amorphous HfO2 surface with an OH density of 6.7 nm⁻², reaction O-H* + Hf(NMe2)4 → O-Hf(NMe2)3* + HNMe2 (Hf(NMe2)4 = tetrakis(dimethylamido)hafnium) at a full inhibitor layer of dichlorodimethylsilane (bound by SiMe2Cl2 + H* → SiC2H6Cl* + HCl; 3.3 per nm²), less one molecule per cell,, 1.19 nm² cell | ωB97M-V//r²SCAN+rVV10 (remark: not checked against measurements; one patch of a glass that a learned potential made; the top may be a constrained point on the way into the layer) | ΔETS (vs. separated reactants): -0.54 eV | surface reaction barrier starting from the adsorbed state: 0.34 eV | transition-state energy difference between the inhibited and uninhibited surfaces (inhibited − uninhibited, each at its best site): 1.59 eV